Simulation summary

formula	case	method	remark	isotropic part of the ⁹³Nb hyperfine tensor [MHz]
diamond cubic Si	substitutional niobium impurity, charge -1, spin 1, about Td symmetry, nucleus: Nb with 4 Si at 2.50 Å, part of the defect and with the most spin	PBEsol on HSE06 geometries	transition-metal guests' couplings missed their lab check; much of the isotropic part may be the PAW potential's error; the PAW potential put a test molecule's isotropic part far off; the orbital term is left out, and may be large	15.3